DFT results

1. an N dangling bond (backed by three Ga) with added OH near the interface of Al2O3 on GaN(0001), 1.3 Å into the GaN from interface 2, the N face, (000-1), of GaN against Al2O3: DFT (r2SCAN) (remark: one site in one model; the site was built around H, so may be tight; a lower structure may be missing; its depth differs with its charge; not checked against measurements) passivation reaction energy (negative if exothermic) exchanging atoms with O2 molecules and H2 molecules (Fermi level at mid-gap of GaN) -1.32 eV, passivation reaction energy (negative if exothermic) from H2O, releasing 1/2 H2 (Fermi level at mid-gap of GaN) 1.17 eV
2. shorted MIM capacitor with Pt(110) electrodes and a tetragonal (P42/nmc) ZrO2(100) dielectric, film of 8 cation layers held to the polar phase's cell, pseudocubic indexing, 4-fold axis in-plane and aligned with the polar phase's long axis, face-centred cubic Pt in-plane strained to the film, abrupt, single domain: RPBE on r²SCAN+rVV10 geometries (remark: not checked against measurements; the electrode is strained by up to 5.3%; an electrode reconstructed; an electrode reconstructed in the reference capacitor) energy relative to the same capacitor with a polar film 22 meV per formula unit, part of the energy relative to the polar capacitor that comes from the two interfaces and the field -0.19 J/m²
3. the aqueous oxidation of the In-P bond of In(OH)2(H2O)-PH2 (a cluster model of InP) by H2O2, 2 further explicit waters, etchant at 1 mol/L, multistep oxidation: LC-ωPBE-D3(BJ)/SMD//B3LYP-D4 (remark: this method missed its lab check; includes the metal's uptake of water; the metal may hold too few waters) Gibbs energy of the fourth transition state relative to the separated reactants (In-O forms, 25 °C) -322.6 kJ/mol, Gibbs energy of the fourth intermediate relative to the separated reactants (with the bond whole and a new group other than water on the metal after the oxidant has split, 25 °C) -330.5 kJ/mol, Gibbs energy of the fifth transition state relative to the separated reactants (2 H transfers, 25 °C) -306.9 kJ/mol, Gibbs energy of the fifth intermediate relative to the separated reactants (with the bond whole and a new group other than water on the metal after the oxidant has split, 25 °C) -334.4 kJ/mol, Gibbs energy of the sixth transition state relative to the separated reactants (In-P breaks and H transfer, 25 °C) -284.8 kJ/mol, Gibbs energy of the product complex relative to the separated reactants (25 °C) -412.5 kJ/mol
4. hydroxylated α-Al2O3(0001), with 15.3 bridging OH per nm², reaction O-BCl2* + H2O → O-BCl(OH)* + HCl (co-reactant's ligand exchange; following O-H* + BCl3 → O-BCl2* + HCl; the grafted B is bonded to one O of the surface), in-plane supercell area of 1.37 nm²: HSE06-D3(BJ)//r²SCAN+rVV10 (remark: not checked against measurements) adsorption energy before reaction (negative if bound) -0.66 eV, reaction energy (from the separated reactants to the separated products) -0.57 eV, reaction energy (from the separated reactants to the separated products, at the best site found) -0.67 eV, reaction energy (from the separated reactants to the adsorbed products, before desorption) -1.03 eV, desorption energy of the gaseous product 0.47 eV
5. the reaction Al(CH3)Cl* → Al(CH3)* + Cl* on Al/Ru-terminated RuAl(110): rev-vdW-DF2 (remark: this method missed its lab check) activation barrier from the adsorbed reactant 0.08 eV
6. RuSi (#221), C-vacancy pair (C_i–V_Ru): DFT (r2SCAN) relaxation volume (216-site supercell) 4.6 Å³, distance from the defect atom to the nearest Si atom 1.76 Å, distance from the C defect atom to the center of the vacant site 2.07 Å, Bader charge of the C defect atom -2.07 e
7. TaN (#189), Si diffusion by exchange with a vacancy, Ta-site substitutional–vacancy pair, vacancy also on the Ta site: optB86b-vdW on r²SCAN geometries (remark: the same calculation in r2SCAN missed its lab check; may not be converged with the cell's size) activation energy of diffusion at a fixed vacancy concentration 3.84 eV
8. product complex for the gas-phase ligand-exchange reaction RuHCl3 + SiH4 → RuH2Cl2 + SiH3Cl, spin multiplicity 1: ωB97X-D3(BJ) Ru-Cl distance (bond that the reaction breaks) 3.70 Å, Ru-Cl Mayer bond order (bond that the reaction breaks) 0.04, Si-H distance (bond that the reaction breaks) 2.72 Å, Si-H Mayer bond order (bond that the reaction breaks) 0.00, Ru-H distance (bond that the reaction forms) 1.58 Å, Ru-H Mayer bond order (bond that the reaction forms) 0.61
9. W at the Σ17 (530)[001] symmetric tilt grain boundary in bcc Mo, substituting for Mo, 3.46 solute atoms per nm²: r²SCAN + Landauer transport (remark: this method missed its lab check on pure metals' clean boundaries; the solute hardly binds there; the solute's site lies off the boundary plane; may not be converged) specific resistance added to the clean boundary's -0.001 fΩ m², specific resistance 0.860 fΩ m², mean electron reflection probability 50.8 %, Landauer conductance per area 0.5904 ×10¹⁵ S/m²
10. the reaction CO* → C* + O* on Rh(211) precovered with 5.6 C per nm², 1.07 nm² cell: r²SCAN+rVV10//rev-vdW-DF2 (remark: the same calculation in rev-vdW-DF2 missed its lab check on clean surfaces' barriers; the layer has a lower arrangement that the search missed; the layer rearranges into a lower form than its reference; the slab's lower magnetic state isn't used) energy of the transition state relative to the gas-phase reactant 0.38 eV, energy of the transition state less that on the clean surface, both relative to the gas 1.08 eV
11. zinc-blende GaAs, Ir on the Ga site (IrGa), total spin moment of 0 μB in the +2 charge state and 1 μB in the +1 charge state: DFT (r2SCAN) (remark: such energies were too low in their lab check) vertical emission energy if radiative (electron capture at charge +2) 0.80 eV, vertical photoionization energy (hole release from charge +2) 0.15 eV
12. wurtzite GaN (#186), Al-Mn pair (AlGa–MnGa), charge 0, spin 2, about Cs symmetry, nucleus: Ga with 4 N at 1.95 Å, 3.18 Å from the atom with the most spin, mean of 2 alike: hybrid DFT (HSE06) (remark: the isotropic part lacks core polarization) principal ⁶⁹Ga hyperfine value (smallest in size) 13.5 MHz, principal ⁶⁹Ga hyperfine value (middle in size) 14.3 MHz, principal ⁶⁹Ga hyperfine value (largest in size) 16.4 MHz
13. one In atom on free-standing single-layer 1H-MoS2 with 2 S vacancies at nearest separation across the two faces, at +6% (tensile) biaxial strain: RPBE on r²SCAN+rVV10 geometries (remark: the same calculation in r2SCAN+rVV10 missed its lab check) binding energy (at its deepest site, against the free atom, positive if bound) 1.69 eV, energy relative to an adatom on the pristine sheet (at its deepest site) -0.18 eV
14. hydroxylated monoclinic HfO2(-111) surface (2.3 terminal OH/nm², 2.3 bridging OH/nm²), O atom (bonded to C and Hf, and to Hf of the surface; one of 2 alike) of intact adsorbed Hf(OiPr)4, surface coverage 0.57 nm⁻²: PBEsol ΔSCF on r²SCAN+rVV10 geometries (remark: its lab check passed, but had no case like this) core-level O 1s binding energy (from the vacuum level of the adsorbate-free surface, calibrated to one measured line) 536.35 eV, core-level O 1s binding-energy shift (relative to the substrate's own line) 1.00 eV
15. calcium-doped ZrO2 in the polar Pca2_1 phase, Ca on 6.25% of cation sites with compensating V_O on 3.12% of O sites, (001) film, in-plane biaxial strain 0%, a single quasi-random Zr30Ca2O62 configuration: r²SCAN+rVV10 (remark: the polar phase is strongly distorted) density 5.792 g/cm³, effective polar phonon frequency 266 cm-1
16. amorphous HfO2 film on amorphous InGaZn4O7, Ga atom (bonded to 3 O at 1.76 to 1.80 Å; 1.8 Å from the defect's centre; 2.7 Å into the amorphous InGaZn4O7 from the interface) at an O vacancy (charge +2; 2.0 Å into the amorphous InGaZn4O7 from the interface) in a stack: PBEsol ΔSCF on HSE06 geometries (remark: atoms' shifts narrowly missed their lab check; one small model of the interface; includes a wider rearrangement of the stack; atoms move off their sites) core-level Ga 2p binding-energy shift (relative to the same atom without the defect) 0.80 eV, initial-state part of the Ga 2p shift (relative to the same atom without the defect) 0.89 eV, final-state (screening) part of the Ga 2p shift (relative to the same atom without the defect) -0.09 eV